Simulation summary

Q: What does GLLB-SC give for SrCaMgAsSb (No. 36)?
A: The hole mass (harmonic mean over directions) is 0.635 m_e.

Task: estimate the DFT (PBEsol) result for Sr3Ag2Cu2P4 (No. 164).
Answer: theoretical band gap 0.0 eV